Calculated properties

Ti₂V₂Ni (No. 139)
functional: r²SCAN
mean Bader basin volume (Ti): 11.3 Å³
mean Bader basin volume (V): 14.8 Å³
mean Bader basin volume (Ni): 17.9 Å³

ErFe₆Sn₆ (No. 63)
functional: r²SCAN
mean Bader basin volume (Er): 15.9 Å³
mean Bader basin volume (Fe): 13.6 Å³
mean Bader basin volume (Sn): 21.4 Å³

DyZnTl (No. 194)
functional: r²SCAN
mean Bader basin volume (Dy): 18.6 Å³
mean Bader basin volume (Zn): 19.0 Å³
mean Bader basin volume (Tl): 30.4 Å³

LaNi₄Ir (No. 65)
functional: r²SCAN
mean Bader basin volume (La): 18.9 Å³
mean Bader basin volume (Ni): 12.4 Å³
mean Bader basin volume (Ir): 19.8 Å³

Ni₂Rh₆Pd (No. 12)
functional: r²SCAN
mean Bader basin volume (Ni): 10.6 Å³
mean Bader basin volume (Rh): 14.1 Å³
mean Bader basin volume (Pd): 14.5 Å³

Ba2Pt3SnO12 (Cm)
functional: r²SCAN
mean Bader basin volume (Ba): 27.4 Å³
mean Bader basin volume (Pt): 11.7 Å³
mean Bader basin volume (Sn): 10.2 Å³
mean Bader basin volume (O): 13.1 Å³

CuNiAsS₂ (No. 36)
functional: r²SCAN
mean Bader basin volume (Cu): 12.5 Å³
mean Bader basin volume (Ni): 10.7 Å³
mean Bader basin volume (As): 17.3 Å³
mean Bader basin volume (S): 19.7 Å³

Zr₅VAu₂ (No. 115)
functional: r²SCAN
mean Bader basin volume (Zr): 17.2 Å³
mean Bader basin volume (V): 16.7 Å³
mean Bader basin volume (Au): 28.7 Å³

Nb2VB4 (Immm)
functional: r²SCAN
mean Bader basin volume (Nb): 12.7 Å³
mean Bader basin volume (V): 8.7 Å³
mean Bader basin volume (B): 8.8 Å³

Ca₄YIn₅ (No. 123)
functional: r²SCAN
mean Bader basin volume (Ca): 15.5 Å³
mean Bader basin volume (Y): 18.8 Å³
mean Bader basin volume (In): 39.6 Å³

V6FeGe (Pm-3)
functional: r²SCAN
mean Bader basin volume (V): 11.5 Å³
mean Bader basin volume (Fe): 15.9 Å³
mean Bader basin volume (Ge): 18.1 Å³

Cd3ZnS4 (P-43m)
functional: r²SCAN
mean Bader basin volume (Cd): 20.5 Å³
mean Bader basin volume (Zn): 13.7 Å³
mean Bader basin volume (S): 28.8 Å³

Au6Zn5Ga (Cmmm)
functional: r²SCAN
mean Bader basin volume (Au): 20.0 Å³
mean Bader basin volume (Zn): 11.3 Å³
mean Bader basin volume (Ga): 12.5 Å³

Ti₆Zn₅Al (No. 65)
functional: r²SCAN
mean Bader basin volume (Ti): 12.3 Å³
mean Bader basin volume (Zn): 18.2 Å³
mean Bader basin volume (Al): 19.6 Å³

carbon (C) (No. 227)
functional: r²SCAN
mean Bader basin volume (C): 5.6 Å³

KCa₂PuO₆ (No. 146)
functional: r2SCAN+U
mean Bader basin volume (K): 18.5 Å³
mean Bader basin volume (Ca): 12.6 Å³
mean Bader basin volume (Pu): 13.3 Å³
mean Bader basin volume (O): 16.7 Å³

La3FeO6 (Cmc21)
functional: r2SCAN+U
mean Bader basin volume (La): 18.8 Å³
mean Bader basin volume (Fe): 10.5 Å³
mean Bader basin volume (O): 15.4 Å³

nickel niobate (NiNb₂O₆) (No. 60)
functional: r2SCAN+U
mean Bader basin volume (Ni): 8.7 Å³
mean Bader basin volume (Nb): 9.2 Å³
mean Bader basin volume (O): 12.3 Å³

Ba2TlIn (Amm2)
functional: r²SCAN
mean Bader basin volume (Ba): 31.3 Å³
mean Bader basin volume (Tl): 42.8 Å³
mean Bader basin volume (In): 42.6 Å³

Sc₃CoIn₃Ge₂ (No. 189)
functional: r²SCAN
mean Bader basin volume (Sc): 12.4 Å³
mean Bader basin volume (Co): 17.4 Å³
mean Bader basin volume (In): 21.7 Å³
mean Bader basin volume (Ge): 26.9 Å³

Co₄AmO₈ (No. 12)
functional: r2SCAN+U
mean Bader basin volume (Co): 7.1 Å³
mean Bader basin volume (Am): 17.5 Å³
mean Bader basin volume (O): 12.3 Å³

CsRbFeCl₄ (No. 2)
functional: r2SCAN+U+rVV10
mean Bader basin volume (Cs): 38.5 Å³
mean Bader basin volume (Rb): 27.3 Å³
mean Bader basin volume (Fe): 13.1 Å³
mean Bader basin volume (Cl): 34.4 Å³

Ta₅W₁₁ (No. 6)
functional: r²SCAN
mean Bader basin volume (Ta): 14.8 Å³
mean Bader basin volume (W): 17.2 Å³

Sc₃Cu₄Ge₂Si₂ (No. 71)
functional: r²SCAN
mean Bader basin volume (Sc): 11.1 Å³
mean Bader basin volume (Cu): 13.8 Å³
mean Bader basin volume (Ge): 22.5 Å³
mean Bader basin volume (Si): 17.1 Å³

Ni4Au2Ge7 (C2/m)
functional: r²SCAN
mean Bader basin volume (Ni): 12.1 Å³
mean Bader basin volume (Au): 21.7 Å³
mean Bader basin volume (Ge): 15.9 Å³

Zr₂ZnGa (No. 11)
functional: r²SCAN
mean Bader basin volume (Zr): 17.2 Å³
mean Bader basin volume (Zn): 19.5 Å³
mean Bader basin volume (Ga): 22.1 Å³

SrNiCuGe (No. 160)
functional: r²SCAN
mean Bader basin volume (Sr): 20.6 Å³
mean Bader basin volume (Ni): 17.6 Å³
mean Bader basin volume (Cu): 17.5 Å³
mean Bader basin volume (Ge): 23.0 Å³

LiSr₂Ge₃ (No. 69)
functional: r²SCAN
mean Bader basin volume (Li): 3.9 Å³
mean Bader basin volume (Sr): 21.0 Å³
mean Bader basin volume (Ge): 34.6 Å³

Sc₄C₇ (No. 14)
functional: r²SCAN
mean Bader basin volume (Sc): 9.6 Å³
mean Bader basin volume (C): 13.1 Å³

Fr₂KInCl₆ (No. 225)
functional: r2SCAN+rVV10
mean Bader basin volume (Fr): 44.6 Å³
mean Bader basin volume (K): 19.0 Å³
mean Bader basin volume (In): 13.2 Å³
mean Bader basin volume (Cl): 33.8 Å³

ScMg2Zr (P4mm)
functional: r²SCAN
mean Bader basin volume (Sc): 15.7 Å³
mean Bader basin volume (Mg): 21.3 Å³
mean Bader basin volume (Zr): 34.4 Å³

YPd₂Sn (No. 225)
functional: r²SCAN
mean Bader basin volume (Y): 14.0 Å³
mean Bader basin volume (Pd): 20.8 Å³
mean Bader basin volume (Sn): 21.3 Å³